DFT results

At the r2SCAN+rVV10 level, Cu2SiTe3 in Fdd2, no. 43 shows an average Bader charge of Cu of 0.20 e, an average Bader charge of Si of 0.72 e and an average Bader charge of Te of -0.37 e. According to r2SCAN+rVV10, CsCuAmS3 in Cmcm, no. 63 has an average Bader charge of Cs of 0.81 e, an average Bader charge of Cu of 0.52 e, an average Bader charge of Am of 1.75 e and an average Bader charge of S of -1.03 e. At the r²SCAN level, Zr3N2 in R-3m, no. 166 shows an average Bader charge of N of -1.93 e. According to r²SCAN, Np3Se4 in I-43d, no. 220 has an average Bader charge of Np of 1.66 e and an average Bader charge of Se of -1.24 e.